Calculated properties

At the r2SCAN+D3(BJ) level, a neutral v(S) center (site 1 of 3) in ZrHfS3Se [P3m1, #156] (24 atoms per supercell) shows a mean outward NN displacement Δr around the defect of 0.080 Å and a max. displacement of host atoms of 0.080 Å.
At the GGA-PBE level, a neutral v(Zn) center in defect chalcopyrite Al2ZnSe4 (35 atoms per supercell) shows a mean outward NN displacement Δr around the defect of -0.086 Å and a max. displacement of host atoms of 0.103 Å.
At the GGA-PBEsol level, a neutral N vacancy (site 3 of 3) in Ti3Hf2C2N3 [R3m] (40-atom cell) shows a mean outward NN displacement Δr around the defect of 0.052 Å and a max. displacement of host atoms of 0.079 Å.
At the r²SCAN level, a neutral v(Hf) center in TiZrHfN3 [P3m1, #156] (24 atoms per supercell) shows a mean outward NN displacement Δr around the defect of 0.107 Å and a max. displacement of host atoms of 0.136 Å.
According to GGA-PBE, a neutral v(As) center (site 1 of 2) in TiP-type ZrAs [P6_3/mmc, #194] (32 atoms per supercell) has a mean outward NN displacement Δr around the defect of -0.021 Å and a max. displacement of host atoms of 0.091 Å.
According to GGA-PBEsol, a neutral Y(Ta) center in M'-TaYO4 [P2/c, #13] (24 atoms per supercell) has a mean outward NN displacement Δr around the defect of 0.197 Å and a max. displacement of host atoms of 0.380 Å.
According to r²SCAN, a neutral v(Nb) center (site 1 of 2) in Nb2TaHfC4 [P4mm, #99] (32 atoms per supercell) has a mean outward NN displacement Δr around the defect of 0.032 Å and a max. displacement of host atoms of 0.078 Å.
At the GGA-PBE level, a neutral v(Si) center in GeSiS4 [I-4, #82] (30 atoms per supercell) shows a mean outward NN displacement Δr around the defect of -0.533 Å and a max. displacement of host atoms of 0.934 Å.
At the GGA-PBEsol level, a neutral Zr(Zn) center in ZrZnO3 [R3c, #161] (40 atoms per supercell) shows a mean outward NN displacement Δr around the defect of -0.011 Å and a max. displacement of host atoms of 0.101 Å.
At the r²SCAN level, a neutral O vacancy (site 9 of 10) in YScSiO5 [C2] (32-atom cell) shows a mean outward NN displacement Δr around the defect of -0.197 Å and a max. displacement of host atoms of 0.198 Å.
According to r²SCAN, a neutral Va(V) center in VSi2 [P3_112, #151] (27 atoms per supercell) has a mean outward NN displacement Δr around the defect of -0.031 Å and a max. displacement of host atoms of 0.112 Å.
According to r²SCAN, a neutral F vacancy in Cs2SiF6 [Fm-3m] (36-atom cell) has a mean outward NN displacement Δr around the defect of -0.038 Å and a max. displacement of host atoms of 0.042 Å.
At the GGA-PBE level, a neutral v(Sc) center in Co4ScYB4 [P4/mmm, #123] (40 atoms per supercell) shows a mean outward NN displacement Δr around the defect of -0.023 Å and a max. displacement of host atoms of 0.068 Å.
According to GGA-PBEsol, a neutral Ag vacancy (site 3 of 4) in Ag3As [P63cm] (24-atom cell) has a mean outward NN displacement Δr around the defect of -0.029 Å and a max. displacement of host atoms of 0.333 Å.
According to r²SCAN, a neutral v(C) center in Hf3CN2 [P2_1/m, #11] (24 atoms per supercell) has a mean outward NN displacement Δr around the defect of 0.053 Å and a max. displacement of host atoms of 0.066 Å.
According to GGA-PBEsol, a neutral Te(S) center in Pb5S4Te [I4/m, #87] (30 atoms per supercell) has a mean outward NN displacement Δr around the defect of 0.151 Å and a max. displacement of host atoms of 0.198 Å.
At the PBE+D3(BJ) level, a neutral Te vacancy (site 2 of 6) in Bi5SbTe6 [P3m1] (36-atom cell) shows a mean outward NN displacement Δr around the defect of -0.185 Å and a max. displacement of host atoms of 0.198 Å.
According to GGA-PBEsol, a neutral Si(Ge) center (next to 6 Co and 3 Ti) in Co3Ti3Ge2Si [P3, #143] (27 atoms per supercell) has a mean outward NN displacement Δr around the defect of -0.041 Å and a max. displacement of host atoms of 0.050 Å.
According to GGA-PBEsol, a neutral Al vacancy (site 1 of 2) in InGa3Al2Sb6 [P3m1] (36-atom cell) has a mean outward NN displacement Δr around the defect of -0.342 Å and a max. displacement of host atoms of 0.457 Å.
At the GGA-PBEsol level, a neutral Ge(N) center (site 2 of 2) in phenacite-type Ge3N4 (28 atoms per supercell) shows a mean outward NN displacement Δr around the defect of 0.402 Å and a max. displacement of host atoms of 0.402 Å.
According to PBE+D3(BJ), a neutral Ti(Sn) center in SnTiS3Se [P3m1, #156] (24 atoms per supercell) has a mean outward NN displacement Δr around the defect of -0.098 Å and a max. displacement of host atoms of 0.141 Å.
According to GGA-PBE, a neutral v(Cl) center (site 1 of 2) in Na4Cl3Br [Immm, #71] ((100)-oriented, in-plane biaxial strain of -0.75%, supercell size 32 atoms) has a mean outward NN displacement Δr around the defect of -0.005 Å and a max. displacement of host atoms of 0.062 Å.
According to GGA-PBEsol, a neutral Ge(Si) center (site 4 of 4) in SiGe [P3m1, #156] (32 atoms per supercell) has a mean outward NN displacement Δr around the defect of 0.034 Å and a max. displacement of host atoms of 0.043 Å.
According to r²SCAN, a neutral Ti(S) center in TiS [P-6m2, #187] (36 atoms per supercell) has a mean outward NN displacement Δr around the defect of 0.101 Å and a max. displacement of host atoms of 0.193 Å.
At the DFT-LDA level, a neutral Pt-on-Si antisite in Mg2PtSi [P63/mmc] (32-atom cell) shows a mean outward NN displacement Δr around the defect of 0.206 Å and a max. displacement of host atoms of 0.206 Å.
According to r²SCAN, a neutral Si(Mg) center in SnMg4SiO8 [F-43m, #216] (28 atoms per supercell) has a mean outward NN displacement Δr around the defect of -0.035 Å and a max. displacement of host atoms of 0.243 Å.
At the GGA-PBEsol level, a neutral Sb vacancy (site 2 of 4) in GaAl5P2Sb4 [Cm] (36-atom cell) shows a mean outward NN displacement Δr around the defect of -0.441 Å and a max. displacement of host atoms of 0.897 Å.
According to GGA-PBE, a neutral Hg(Se) center in HgCd2S2Se [P3m1, #156] (biaxially strained by +1.6% in the (0001) plane (ordered-cell indices), supercell of 24 atoms) has a mean outward NN displacement Δr around the defect of 0.154 Å and a max. displacement of host atoms of 0.418 Å.
At the GGA-PBEsol level, a neutral v(N) center (next to 4 Nb and 2 Ta) in Nb3TaN4 [P-6m2, #187] (24 atoms per supercell) shows a mean outward NN displacement Δr around the defect of 0.015 Å and a max. displacement of host atoms of 0.016 Å.
At the GGA-PBEsol level, a neutral v(Ga) center (site 2 of 3) in AlGa5Sb6 [P2, #3] (24 atoms per supercell) shows a mean outward NN displacement Δr around the defect of -0.315 Å and a max. displacement of host atoms of 0.349 Å.
According to GGA-PBE, a neutral Mn vacancy in MnTiO3 [R3c] (40-atom cell) has a mean outward NN displacement Δr around the defect of 0.149 Å and a max. displacement of host atoms of 0.238 Å.
According to GGA-PBE, a neutral Ge vacancy in SnGeO4 [Cmmm] (24-atom cell) has a mean outward NN displacement Δr around the defect of 0.153 Å and a max. displacement of host atoms of 0.249 Å.